Simulation summary

Compound, Symmetry, Method, Result
orthorhombic Al2Zn3, #70, r2SCAN, field gradient Vzz (Al) -1.61 ×10²¹ V/m²; field gradient's asymmetry (Al) 0.42; quadrupole coupling size (Al) 5.70 MHz; highest NQR line (Al) 1.66 MHz
tetragonal Ba2CuO6Te, #139, r2SCAN, field gradient Vzz (Ba) 0.55 ×10²¹ V/m²; field gradient's asymmetry (Ba) 0.01; quadrupole coupling size (Ba) 3.13 MHz; highest NQR line (Ba) 1.57 MHz; field gradient Vzz (Cu) -16.5 ×10²¹ V/m²; field gradient's asymmetry (Cu) 0.01
trigonal AlIrO6Sc, #163, r2SCAN, field gradient Vzz (Sc) -0.91 ×10²¹ V/m²; field gradient's asymmetry (Sc) 0.12; quadrupole coupling size (Sc) 4.86 MHz; highest NQR line (Sc) 1.04 MHz; field gradient Vzz (Al) 0.35 ×10²¹ V/m²; field gradient's asymmetry (Al) 0.29
rhombohedral MoO12P3TiZn, #161, r2SCAN+U, field gradient Vzz (Zn) -1.97 ×10²¹ V/m²; field gradient's asymmetry (Zn) 0.00; quadrupole coupling size (Zn) 5.80 MHz; highest NQR line (Zn) 1.74 MHz; field gradient Vzz (Ti) 0.184 ×10²¹ V/m²; field gradient's asymmetry (Ti) 0.00
orthorhombic Cu2LaNSn, #63, r2SCAN, field gradient Vzz (La) 22.4 ×10²¹ V/m²; field gradient's asymmetry (La) 0.40; quadrupole coupling size (La) 111 MHz; highest NQR line (La) 23.5 MHz; field gradient Vzz (Cu) -5.64 ×10²¹ V/m²; field gradient's asymmetry (Cu) 0.81
monoclinic AgBi2In6, #14, r2SCAN+rVV10, field gradient Vzz (Ag) 2.09 ×10²¹ V/m²; field gradient's asymmetry (Ag) 0.38; field gradient Vzz (Bi) 17.7 ×10²¹ V/m²; field gradient's asymmetry (Bi) 0.72; quadrupole coupling size (Bi) 180 MHz; highest NQR line (Bi) 28.7 MHz
orthorhombic CoCsSe3Y, #63, r2SCAN+rVV10, field gradient Vzz (Co) -1.45 ×10²¹ V/m²; field gradient's asymmetry (Co) 0.91; quadrupole coupling size (Co) 14.7 MHz; highest NQR line (Co) 2.87 MHz
trigonal AgBr6V2, #162, r2SCAN+U+rVV10, field gradient Vzz (Br) -20.1 ×10²¹ V/m²; field gradient's asymmetry (Br) 0.26; quadrupole coupling size (Br) 150 MHz; highest NQR line (Br) 76.0 MHz
monoclinic CrS3Tl3, #11, r2SCAN+rVV10, field gradient Vzz (Cr) -1.18 ×10²¹ V/m²; field gradient's asymmetry (Cr) 0.93; quadrupole coupling size (Cr) 4.27 MHz; highest NQR line (Cr) 2.42 MHz
trigonal Ba3O2S, #164, r2SCAN, field gradient Vzz (O) -0.08 ×10²¹ V/m²; field gradient's asymmetry (O) 0.00; quadrupole coupling size (O) 0.049 MHz; highest NQR line (O) 0.015 MHz; field gradient Vzz (S) 1.44 ×10²¹ V/m²; field gradient's asymmetry (S) 0.00
Sc3RuSi3, Pnma, r2SCAN, field gradient Vzz (Ru) -1.78 ×10²¹ V/m²; field gradient's asymmetry (Ru) 0.37; quadrupole coupling size (Ru) 19.8 MHz; highest NQR line (Ru) 5.80 MHz
monoclinic C2H8NO6P, #14, r2SCAN+rVV10, field gradient Vzz (P) 2.84 ×10²¹ V/m²; field gradient's asymmetry (P) 0.96; field gradient Vzz (N) 2.66 ×10²¹ V/m²; field gradient's asymmetry (N) 0.13; quadrupole coupling size (N) 1.31 MHz; highest NQR line (N) 1.03 MHz
Ta4MoFe3, Pmmm, r2SCAN, field gradient Vzz (Mo) -6.30 ×10²¹ V/m²; field gradient's asymmetry (Mo) 0.60; quadrupole coupling size (Mo) 3.35 MHz; highest NQR line (Mo) 0.947 MHz
monoclinic C8H12CdN8O4, #14, r2SCAN+rVV10, field gradient Vzz (Cd) 7.35 ×10²¹ V/m²; field gradient's asymmetry (Cd) 0.92
trigonal Ge2SnTe3, #164, r2SCAN+rVV10, field gradient Vzz (Sn) -0.85 ×10²¹ V/m²; field gradient's asymmetry (Sn) 0.00; field gradient Vzz (Ge) -0.56 ×10²¹ V/m²; field gradient's asymmetry (Ge) 0.00; quadrupole coupling size (Ge) 2.64 MHz; highest NQR line (Ge) 0.439 MHz
rhombohedral Ir2RuSc4, #166, r2SCAN, field gradient Vzz (Ru) 1.04 ×10²¹ V/m²; field gradient's asymmetry (Ru) 0.00; quadrupole coupling size (Ru) 11.5 MHz; highest NQR line (Ru) 3.46 MHz